With r2SCAN molecular dynamics, we obtain for one impact of a neutral 35 eV Ar atom on bare Si(100), with buckled dimers (p(2×2)) (incident along the normal, aimed at a point 0.1 Å from the middle of the widest gap between the top atoms, on a line that passes 2.00 Å from Si 1.4 Å below the top and 0.10 Å from Si 2.7 Å below the top, slab at 0 K, at the moment of the greatest force on the projectile) (remark: the slab is thin for this impact; one trajectory, not a mean) an instantaneous penetration depth of the projectile from the topmost host atom (negative above it) of 1.43 Å. With r2SCAN molecular dynamics, we obtain for one impact of a neutral 50 eV Ar atom on non-crystalline Al₂O₃ with F, in reconstructed form (incident along the normal, aimed at a point 0.1 Å from the highest Al atom, on a line that passes 0.84 Å from F 1.3 Å above the top and 0.10 Å from Al at the top, slab at 0 K, depths below the host's highest atom, negative above it) (remark: one trajectory, not a mean; a learned potential made the glass) a depth of the impinging particle after 0.8 fs of simulation time of -4.44 Å, a depth of the impinging particle after 5 fs of simulation time of -3.79 Å, a depth of the impinging particle after 9.2 fs of simulation time of -3.14 Å, a depth of the impinging particle after 13.4 fs of simulation time of -2.52 Å, a depth of the impinging particle after 19 fs of simulation time of -1.84 Å and a depth of the impinging particle after 25.6 fs of simulation time of -1.26 Å.